First-principles data

With B3PW91, we obtain for cubic barium zirconate (+2% uniaxial strain along [001]) a calculated lowest direct bandgap of 5.147 eV. In the lab, unstrained BaZrO3 (cubic perovskite, Pm-3m) shows a smallest direct gap of 5.3 eV (Gamma-Gamma).
With vdW-DF2, we obtain for GaAl4N2As3 (space group I-4m2, #119) (remark: doubtful: it includes the strain energy of another functional's geometry) a formation energy of -0.62 eV/atom.
Calculations on TiF (space group R-3m) (-2% biaxial strain in the (0001) plane) with rVV10 (remark: without LO-TO splitting) yield a highest phonon wavenumber at q = 0 (without LO–TO splitting) of 525 cm⁻¹.
With DFT-PBEsol, we obtain for K3RbBeAs2 (space group R3m, #160) (remark: without LO-TO splitting) a highest phonon wavenumber at q = 0 (without LO–TO splitting) of 772 cm⁻¹.
With r²SCANh, we obtain for Hg2Mg2Se3Te (space group P-4m2, #115) (-1.6% biaxial strain in the (100) plane) a calculated lowest direct bandgap of 1.039 eV.
Calculations on Ru5GeSi4 (space group P4/mmm) with PET-MAD-S 1.6 (machine-learned potential) yield a min. optical phonon freq. at Γ (imag. as negative) of 67.77 cm⁻¹.
With rMS-RPBEl, we obtain for MgCdZn2S4 (space group I-42m, #121) (-1.5% uniaxial strain along [110]) a ΔE vs. the undeformed cell of 1.278 meV/atom and an applied uniaxial stress (σ > 0 for tension) of -1.160 GPa.
Calculations on InGa3Sb4 (space group P3m1, #156) with HSE12 yield a calculated band gap of 0.52 eV. As measured, Ga0.75In0.25Sb (alloy, F-43m) has a band gap of 0.5 eV (polycrystal, 300 K, electrical and optical).
With mBEEF, we obtain for γ′-tetranickel nitride a formation energy of 0.15 eV/atom.
Calculations on dipotassium disulfide (KS) (space group P6_3/mmc, #194) with Hartree-Fock yield a calculated band gap of 8.72 eV.
With r²SCAN+SOC, we obtain for Ta5WCN5 (space group P3m1, #156) a formation energy of -0.98 eV/atom.
With SevenNet-0 (machine-learned potential), we obtain for Na3HF2 (space group Immm, #71) a mean atomic volume of 13.3 Å3/atom.
With PET-OMat-S (machine-learned potential), we obtain for Pd10CoNi (space group I4/mmm, #139) a mean atomic volume of 14.6 Å3/atom.
Calculations on Cd5SSe3Te (space group R3m, #160) with vdW-DF3-opt1 yield a mean atomic volume of 29.0 Å3/atom.
Calculations on MgZnAg2 (space group Fm-3m, #225) with WC yield a calculated band gap of 0.00 eV.
Calculations on Lu2Sc2S4Br3Cl (space group Fmm2, #42) with HSE06+D3 yield a calculated band gap of 3.33 eV.
Calculations on AgMnAlTe3 (space group Cm, #8) with PBEsol+SOC (remark: not the ground state; doubtful: the gap is so narrow that the bands may be inverted) yield an electron effective mass of 0.82 m_e.
With hybrid DFT (HSE06), we obtain for Sn2Ge2SSe3 (space group R3m, #160) a calculated band gap of 0.41 eV.
With DFT-PBEsol, we obtain for BaCaO2 (space group Pmma, #51) a maximum phonon frequency at Γ (simulation cell) of 505.1 cm⁻¹.
With LAK, we obtain for Hg4SeSPo2 (space group I-4, #82) a calculated band gap of 0.00 eV.
Calculations on Ti2InN MAX phase with DFT-PBEsol yield an electrical resistivity at 300 K of 32.2 uOhm cm.
With HSEsol, we obtain for Pt3Se4Te2 (space group P3m1, #156) (+1.6% uniaxial strain along [11-20]) a calculated band gap of 0.00 eV.
With hybrid DFT (HSE06), we obtain for IrRu2 (space group Immm) an electronic DOS in a window of about ±0.2 eV centered on the Fermi energy of 0.741 states/eV per atom and a Fermi velocity averaged over the Fermi surface of 6.793 10⁵ m/s.
With DFT-PBEsol, we obtain for BaBe2As2 (space group I4/mmm, #139) a mean atomic volume of 19.2 Å3/atom.
Calculations on strontium orthosilicate (Sr2SiO4) (space group I4/mmm, #139) (on the lattice of Ca2SiO4) with DFT (r2SCAN) yield a static dielectric constant κ of 10.6.
Calculations on Ru2Ni (space group P-3m1) with hybrid DFT (HSE06) yield a calculated band gap of 0.00 eV.
With MACE-MPA-0 (machine-learned potential), we obtain for ScTiCo4Al2 (space group P4/mmm, #123) a modulus of rigidity (Hill average) of 94.51 GPa, an E_VRH of 239.7 GPa, an elastic stiffness coefficient c11 of 305.6 GPa, an elastic stiffness coefficient c12 of 92.01 GPa, an elastic stiffness coefficient c13 of 121.1 GPa and an elastic stiffness coefficient c33 of 269.1 GPa.
With DFT-PBEsol, we obtain for Ta6W4CuRh (space group I4/mmm, #139) a bulk modulus of 248 GPa.
Calculations on MgPt2Al (space group P4/mmm, #123) with DFT (r2SCAN) yield a calculated density of 12.43 g/cm³, a nearest-neighbor distance averaged over all atoms of 2.700 angstrom, a lattice parameter along the a axis of 4.089 angstrom, a c lattice constant of 3.528 angstrom and a ⟨d⟩ from the Pt site to its 8 NNs of 2.700 angstrom.
Calculations on ZnAlAsS (space group R3m, #160) (-1.2% biaxial strain in the (0001) plane) with DFT (r2SCAN) yield a mean atomic volume of 20.9 Å3/atom.
Calculations on Mg4TeSe3 (space group Pm-3m, #221) (-2% biaxial strain in the (111) plane) with DFT-PBEsol yield a ΔE vs. the undeformed cell of 7.186 meV/atom and a ⟨σ∥⟩ (tension positive) of -2.688 GPa.
With DFT (r2SCAN), we obtain for La2PdIrMg4 (space group Amm2, #38) a calculated density of 5.997 g/cm³, a nearest-neighbor distance averaged over all atoms of 2.831 angstrom, a lattice parameter along the a axis of 8.410 angstrom, a length of lattice vector b of 4.247 angstrom, a c lattice constant of 10.45 angstrom and a ⟨d⟩ from the Mg site to its 12 NNs of 3.208 angstrom.